Computed values

Within r²SCAN+rVV10, B(10-11) [R-3m]/MgBe2N2(0001) [P-3m1] is found to have a work of separation per unit area of 1.64 J m⁻², a shortest nearest-neighbour distance across the interface of 1.61 Å and an interfacial dipole shift of 2.80 eV.
Within r²SCAN+rVV10, Pm-3m NbRh3(111) on Pm-3m TbHg(111) is found to have a work of separation per unit area of 3.40 J m⁻², a shortest nearest-neighbour distance across the interface of 2.75 Å and a contact potential difference of 1.43 eV.
Within r²SCAN+rVV10, Aea2 Si2CN4(100) on F-43m CdTe(100) is found to have a work of separation per unit area of 0.43 J m⁻², a shortest nearest-neighbour distance across the interface of 2.21 Å and an interfacial dipole shift of 0.45 eV.
AgMg(110) on Ta-ended Ta2N(0001) (ε-Fe2N structure) was studied in r²SCAN+rVV10, where its interface separation energy equals 3.07 J m⁻², its effective work of adhesion min(W_sep, 2γ_metal) equals 2.18 J m⁻², its equilibrium wetting angle θeq equals 0 deg and its interface spacing equals 2.43 Å.
CsH(100) [Fm-3m]/CsO(010) [Immm] was studied in r²SCAN+rVV10, where its work of separation per unit area equals 0.38 J m⁻², its shortest nearest-neighbour distance across the interface equals 2.70 Å and its interfacial dipole shift equals -0.53 eV.
Within r²SCAN+rVV10, MoO2(101) [P42/mnm]/NbIr(101) [P4/mmm] is found to have a work of separation per unit area of 3.93 J m⁻² and a shortest nearest-neighbour distance across the interface of 1.99 Å.
Within r²SCAN+rVV10, MoP(10-10) [P-6m2]/RuSi(100) [P213] (remark: this method failed a lab check: work of separation) is found to have a work of separation per unit area of 3.54 J m⁻².
CuAlO2(01-12) [R-3m]/Ba2ZrO4(001) [I4/mmm] was studied in r²SCAN+rVV10, where its work of separation per unit area equals 0.98 J m⁻², its shortest nearest-neighbour distance across the interface equals 1.91 Å and its interfacial dipole shift equals 2.50 eV.
Within r²SCAN+rVV10, Cu2MgSiSe4(010) [Pmn21]/BiCuS2(001) [Pnma] is found to have a work of separation per unit area of 0.71 J m⁻², a shortest nearest-neighbour distance across the interface of 2.24 Å and an interfacial dipole shift of -0.22 eV.
Within r²SCAN+rVV10, NaAlF4(010) [Cmcm]/LaAlO3(110) [Pm-3m] is found to have a work of separation per unit area of 0.78 J m⁻², a shortest nearest-neighbour distance across the interface of 2.19 Å and an interfacial dipole shift of -1.28 eV.
Within r²SCAN+rVV10, Zn(0001) on top of TiO2-ended SrTiO3(001) (remark: this method failed a lab check: a work of adhesion's change between two substrates) is found to have an interface separation energy of 0.69 J m⁻² and an effective work of adhesion min(W_sep, 2γ_metal) of 0.69 J m⁻².
Within r²SCAN+rVV10, Nb(110) on Y2O3(110) (bixbyite structure) (remark: this method failed a lab check: a work of adhesion's change between two substrates) is found to have an interface separation energy of 1.59 J m⁻², an effective work of adhesion min(W_sep, 2γ_metal) of 1.59 J m⁻² and an equilibrium wetting angle θeq of 111 deg.
WS2(0001) [P63/mmc]/RbLaS2(0001) [R-3m] was studied in r²SCAN+rVV10, where its work of separation per unit area equals 0.23 J m⁻², its shortest nearest-neighbour distance across the interface equals 3.34 Å and its interfacial dipole shift equals 2.04 eV.
Within r²SCAN+rVV10, Ir(111) on PdSi(011) (MnP structure) (remark: this method failed its lab check) is found to have an interface separation energy of 3.72 J m⁻², an effective work of adhesion min(W_sep, 2γ_metal) of 3.72 J m⁻² and an equilibrium wetting angle θeq of 74 deg.
Within r²SCAN+rVV10, Si3N4(10-10) [P31c]/LaCuOS(102) [P4/nmm] is found to have a work of separation per unit area of 1.63 J m⁻², a shortest nearest-neighbour distance across the interface of 1.59 Å and an interfacial dipole shift of 0.53 eV.
F-43m ZnSe(110) on Pnma MoO3(100) was studied in r²SCAN+rVV10, where its work of separation per unit area equals 0.30 J m⁻², its shortest nearest-neighbour distance across the interface equals 2.14 Å and its interfacial dipole shift equals -0.79 eV.
Within r²SCAN+rVV10, CuAu(101) on top of W2C(111) is found to have an interface separation energy of 2.99 J m⁻², an effective work of adhesion min(W_sep, 2γ_metal) of 2.81 J m⁻², an equilibrium wetting angle θeq of 0 deg and an interface spacing of 1.56 Å.
Within r²SCAN+rVV10, Pnma Co2Si(001) on I4/mcm W5Si3(110) is found to have a work of separation per unit area of 4.55 J m⁻², a shortest nearest-neighbour distance across the interface of 2.16 Å and a contact potential difference of 0.05 eV.
WSi2(001) [I4/mmm]/Pr(0001) [P63/mmc] was studied in r²SCAN+rVV10, where its work of separation per unit area equals 3.48 J m⁻², its shortest nearest-neighbour distance across the interface equals 2.89 Å and its contact potential difference equals 1.23 eV.
Within r²SCAN+rVV10, NbN(100) [Fm-3m]/CoAl(100) [Pm-3m] is found to have a work of separation per unit area of 4.09 J m⁻², a shortest nearest-neighbour distance across the interface of 1.95 Å and a contact potential difference of -1.26 eV.
BaCO3(101) [Pnma]/Rb2PtC2(10-10) [P-3m1] was studied in r²SCAN+rVV10, where its work of separation per unit area equals 0.60 J m⁻², its shortest nearest-neighbour distance across the interface equals 2.77 Å and its interfacial dipole shift equals 1.22 eV.
Ti(10-11) [P63/mmc]/Bi2OS2(001) [P4/nmm] was studied in r²SCAN+rVV10 (remark: this method failed a lab check: work of separation), where its work of separation per unit area equals 3.55 J m⁻².
Within r²SCAN+rVV10, Fe3Si(100) [Fm-3m]/Nb2C(011) [Pnma] is found to have a work of separation per unit area of 4.05 J m⁻², a shortest nearest-neighbour distance across the interface of 1.94 Å and a contact potential difference of 0.29 eV.
Nb4AlC3(0001) [P63/mmc]/BN(110) [F-43m] was studied in r²SCAN+rVV10 (remark: this method failed a lab check: work of separation), where its work of separation per unit area equals 2.72 J m⁻².
Within r²SCAN+rVV10, Ia-3 In2O3(110) on R-3c RhF3(10-14) is found to have a work of separation per unit area of 2.64 J m⁻², a shortest nearest-neighbour distance across the interface of 1.92 Å and an interfacial dipole shift of -2.36 eV.
Bi2Te3(0001) [R-3m]/MgSe(100) [Fm-3m] was studied in r²SCAN+rVV10, where its work of separation per unit area equals 0.32 J m⁻², its shortest nearest-neighbour distance across the interface equals 3.28 Å and its interfacial dipole shift equals -0.05 eV.
Within r²SCAN+rVV10, CuAl(001) [C2/m]/PbS(100) [Fm-3m] (remark: this method failed a lab check: work of separation) is found to have a work of separation per unit area of 1.22 J m⁻².
Within r²SCAN+rVV10, CuPd(110) on top of WO3(−101) (remark: this method failed a lab check: a work of adhesion's change between two substrates) is found to have an interface separation energy of 0.66 J m⁻², an effective work of adhesion min(W_sep, 2γ_metal) of 0.66 J m⁻² and an equilibrium wetting angle θeq of 131 deg.
GaP(110) [F-43m]/CaSnO3(100) [Pnma] was studied in r²SCAN+rVV10, where its work of separation per unit area equals 1.48 J m⁻², its shortest nearest-neighbour distance across the interface equals 1.96 Å and its interfacial dipole shift equals 1.15 eV.
Within r²SCAN+rVV10, TaO2(100) [P42/mnm]/BN(110) [F-43m] (remark: this method failed a lab check: work of separation) is found to have a work of separation per unit area of 1.60 J m⁻².
Ni(111) on top of TiSi(001) was studied in r²SCAN+rVV10 (remark: this method failed its lab check), where its interface separation energy equals 3.74 J m⁻², its effective work of adhesion min(W_sep, 2γ_metal) equals 3.74 J m⁻² and its equilibrium wetting angle θeq equals 59 deg.
Sb2Te3(0001) [R-3m]/PoO2(111) [Fm-3m] was studied in r²SCAN+rVV10, where its work of separation per unit area equals 0.39 J m⁻², its shortest nearest-neighbour distance across the interface equals 3.09 Å and its interfacial dipole shift equals -0.56 eV.